AlH₃* + ScI₃* → AlH₃I* + ScI₂* on Al₃Sc(111) (Al/Sc termination) by rev-vdW-DF2 (remark: the barrier may be too low, as DFT didn't follow the whole path) → stretched Sc-I bond length in the TS geometry (bond breaking) 3.81 angstrom, Al–I distance in the transition state, forming bond 2.58 angstrom, imaginary frequency of the transition state (magnitude, rigid slab) 25 cm-1, total net Bader charge of the adsorbed species in the TS geometry -0.87 e, zero-point energy correction to the forward activation energy 0.05 eV